With PET-OMat-S (machine-learned potential), we obtain for Al2Ga5Zn4 (#12) a formation energy of 0.04 eV per atom.

With PBEsol, we obtain for In3AlCu2Ag (#38) a formation energy of 0.09 eV per atom.

Calculations on TiHfSc4O10 (#38) with r2SCAN yield a formation energy of -3.79 eV per atom.

Calculations on LiPtCaSr (#8) with r2SCAN-L (remark: doubtful: it includes the strain energy of another functional's geometry) yield a formation energy of -0.54 eV per atom.

Calculations on Ru5NiCo2Ge2Si6 (#1) with r2SCAN yield a formation energy of -0.45 eV per atom.

With r2SCAN, we obtain for NbZrO4F (#12) (remark: doubtful: two programs disagree under PBEsol) a formation energy of -3.34 eV per atom.

Calculations on Ag2YBa (#123) with r2SCAN yield a formation energy of -0.26 eV per atom.

With r2SCAN, we obtain for MoNa2Cl2F4 (#12) a formation energy of -2.48 eV per atom.

Calculations on Ga4Co3 (#166) with LDA (remark: doubtful: it includes the strain energy of another functional's geometry) yield a formation energy of -0.37 eV per atom.

With SevenNet-0 (machine-learned potential), we obtain for Co2Ni2CuRu2 (Pm) a formation energy of 0.14 eV per atom.

With mBEEF, we obtain for Cu2SiS2Se (Imm2) (remark: doubtful: it includes the strain energy of another functional's geometry) a formation energy of -0.43 eV per atom.

With LDA, we obtain for ordered Hf0.2Ti0.8C (#87) (remark: doubtful: it includes the strain energy of another functional's geometry) a formation energy of -0.89 eV per atom.

Calculations on an isolated sheet of SnZrSe4 (#12) (1 ML) with TM (remark: doubtful: it includes the strain energy of another functional's geometry) yield a formation energy of -0.82 eV per atom.

With r2SCAN, we obtain for CuLi4NBr2 (#71) a formation energy of -1.08 eV per atom.

Calculations on V3Se4 (#12) with r2SCAN (remark: not the ground state; doubtful: it relaxed to a cell whose proportions differ from the given one's by over 8%) yield a formation energy of -1.03 eV per atom.

Calculations on V2Pb2SrO8 (#166) with LAK (remark: doubtful: it includes the strain energy of another functional's geometry) yield a formation energy of -2.53 eV per atom.